optB88-vdW//rev-vdW-DF2 gives the reaction cyclo[CCCH2CH2CCHCH2CH]* + O* → cyclo[CCCH2CHCCHCH2CH]* + OH* on Ir(111) (remark: the same calculation in rev-vdW-DF2 missed its lab check; the barrier may be too low, as DFT didn't follow the whole path) a barrier height from the separately adsorbed reactants of 1.55 eV.
rev-vdW-DF2 predicts that the Langmuir–Hinshelwood step HCOOH* + O* → HCOO* + OH* on the (0001) surface of Ru precovered with 11.8 O per nm² (cell cross-section 1.02 nm^2) (remark: this method missed its lab check on clean surfaces' barriers) has a barrier height from the separately adsorbed reactants of 0.65 eV, a reverse activation energy relative to the separately adsorbed products of 0.76 eV and a transition-state destabilisation relative to the clean surface, both energies referenced to the gas (positive = less stable) of 1.60 eV.
optB88-vdW//rev-vdW-DF2 predicts that the reaction Si3H8* + F* → SiH3SiH2SiH2* + HF* on Si-terminated TaSi2(10-12) (remark: the same calculation in rev-vdW-DF2 missed its lab check; a lower path, on which other bonds change too, may exist; only an estimate, as no saddle converged) has a barrier height from the separately adsorbed reactants of 1.91 eV.
r2SCAN+rVV10//rev-vdW-DF2 predicts that the formation of Al(N(CH3)2)3F* and TiF3* from Al(N(CH3)2)3* and TiF4* on the Al termination of γ-TiAl(110) (remark: the same calculation in rev-vdW-DF2 missed its lab check; the slab's lower magnetic state isn't used) has a barrier height from the separately adsorbed reactants of 1.32 eV.
rev-vdW-DF2 predicts that the reaction Ni(tmeda)Cl2* + SiCl3* → Ni(tmeda)Cl* + SiCl4* on Ni-terminated δ-Ni2Si(100) (axes b < a < c) (tmeda: tetramethylethylenediamine) (remark: this method missed its lab check; only an estimate, as no saddle converged; further bonds break past the saddle) has a barrier height from the separately adsorbed reactants of 0.81 eV.
optB88-vdW//rev-vdW-DF2 gives CH3CH2C(C)O* + O* -> CH3CHC(C)O* + OH* on Mo (321) (remark: the same calculation in rev-vdW-DF2 missed its lab check) a barrier height from the separately adsorbed reactants of 1.32 eV.
r2SCAN+rVV10//rev-vdW-DF2 predicts that the reaction of adsorbed Al(CH3)3 with adsorbed RhF6 to form adsorbed Al(CH3)3F and RhF5 on Rh(111) (remark: the same calculation in rev-vdW-DF2 missed its lab check; the energy of spin polarization is rev-vdW-DF2's; a lower minimum lies just before the saddle; only an estimate, as no saddle converged; the slab's lower magnetic state isn't used; further bonds break past the saddle; the top lies below the separated reactants or products) has a barrier height from the separately adsorbed reactants of -0.47 eV.
r2SCAN+rVV10//rev-vdW-DF2 predicts that cyclo[CCHCH2CHCHCHCHCH]* + O* → cyclo[CCCH2CHCHCHCHCH]* + OH* on Cu(111) (remark: the same calculation in rev-vdW-DF2 missed its lab check) has a barrier height from the separately adsorbed reactants of 0.86 eV.
r2SCAN+rVV10//rev-vdW-DF2 predicts that CH2CH* + O* -> C2H2* + OH* on W (110) (remark: the same calculation in rev-vdW-DF2 missed its lab check; a lower path, on which other bonds change too, may exist) has a barrier height from the separately adsorbed reactants of 1.48 eV.
rev-vdW-DF2 predicts that AlH(CH3)2* + TaBr5* → AlH(CH3)2Br* + TaBr4* on Al3Ta(110) (Al termination) (remark: this method missed its lab check; further bonds break past the saddle) has a barrier height from the separately adsorbed reactants of 0.24 eV.
RPBE//rev-vdW-DF2 predicts that the reaction of adsorbed Al(CH3) with adsorbed H to give adsorbed Al and adsorbed CH4 on the Al/Ir-terminated (110) surface of IrAl has a barrier height from the separately adsorbed reactants of 2.05 eV.
optB88-vdW//rev-vdW-DF2 gives the elementary step RuCl4(ads) + Al(ads) → RuCl3(ads) + AlCl(ads) on the Al-terminated (100) surface of RuAl (remark: the same calculation in rev-vdW-DF2 missed its lab check; the saddle is only one stage's, and another may be higher; DFT didn't follow the whole path) a barrier height from the separately adsorbed reactants of 0.37 eV.
rev-vdW-DF2 gives the reaction ZrCl4* + Si* → ZrCl3* + SiCl* on Si-terminated ZrSi2(021) (axes c < a < b) (remark: this method missed its lab check) a barrier height from the separately adsorbed reactants of 0.65 eV.
rev-vdW-DF2 gives the reaction Al(CH3)3Cl* + Ti(CH3)Cl2* → Ti(CH3)2Cl2* + Al(CH3)2Cl* on Al-terminated Al3Ti(110) (remark: this method missed its lab check; the saddle is only one stage's, and another may be higher; DFT didn't follow the whole path) a barrier height from the separately adsorbed reactants of 0.14 eV.
RPBE//rev-vdW-DF2 gives the reaction Ni(tmeda)Cl* + Al(CH3)3Cl* → Ni(tmeda)(CH3)Cl* + Al(CH3)2Cl* on Al/Ni-terminated NiAl(110) (tmeda: tetramethylethylenediamine) (remark: the barrier may be far too high, as the path may not begin at the reactant's lowest pose; only an estimate, as no saddle converged; further bonds break past the saddle) a barrier height from the separately adsorbed reactants of 2.78 eV.
r2SCAN+rVV10//rev-vdW-DF2 gives CH2CHCH* + O* -> CHCHCH* + OH* on Co (0001) (remark: the same calculation in rev-vdW-DF2 missed its lab check) a barrier height from the separately adsorbed reactants of 1.11 eV.